Within PBEsol, IrRuPt2O8 (#71) (remark: doubtful: two programs disagree under PBEsol) is found to have a max. atomic spin moment ms of 0.301 Bohr magnetons. Within LDA, YMnFeGe2 (#119) (remark: doubtful: the result may owe much to the strain of another method's geometry) is found to have a max. atomic spin moment ms of 2.371 Bohr magnetons. Within r2SCAN, YCrF6 (R-3) (-3% biaxial strain in the (0001) plane) is found to have a max. atomic spin moment ms of 2.550 Bohr magnetons, a strain energy per atom of -2.920 meV atom⁻¹ and an avg. in-plane stress (+ = tension) of 0.259 GPa. Within HISS, Pb2Mn2S3Te (#6) (remark: not the ground state) is found to have a max. atomic spin moment ms of 4.553 Bohr magnetons. Within HSEsol, BaMnWO6 (#149) (+2% uniaxial deformation along [11-20], cell otherwise fixed) is found to have a max. atomic spin moment ms of 2.968 Bohr magnetons. Within HSE06, CuGa5O8 (F-43m) is found to have a max. atomic spin moment ms of 0.000 Bohr magnetons. Within LDA+U, Sr2MnSnO6 (#87) (+2.4% (001) biaxial strain, out-of-plane dimension fixed) is found to have a max. atomic spin moment ms of 2.919 Bohr magnetons. ZnMoF6 (#148) was studied in BEEF-vdW, where its max. atomic spin moment ms equals 1.718 Bohr magnetons. Within LDA, Cd3MnSe4 (R3m) (remark: not the ground state) is found to have a max. atomic spin moment ms of 4.689 Bohr magnetons. AgMnAlTe3 (P1) was studied in MS-PBEl, where its max. atomic spin moment ms equals 4.335 Bohr magnetons. Sr2CrO2Cl2 (#139) (constrained to the Sr2CoO2Cl2 lattice) was studied in r2SCAN+rVV10, where its max. atomic spin moment ms equals 3.156 Bohr magnetons. BaMnSn (#129) was studied in HSE06, where its max. atomic spin moment ms equals 4.385 Bohr magnetons.